First-principles data

Formula; Space group; Case; Theory; Result; experiment
orthorhombic Pb3SeTe2; Immm; biaxially strained by +2% in the (001) plane; LDA; "E(ε) − E(0) 7.614 meV/atom; mean in-plane stress σ∥ (positive = tensile) 1.880 GPa"; -
L12 TiRh3; -; uniaxial [001] strain of -1.5%; HSE06; calculated band gap Eg 0.00 eV; unstrained TiRh3 (Pm-3m): band gap 0 eV (a metal, no gap)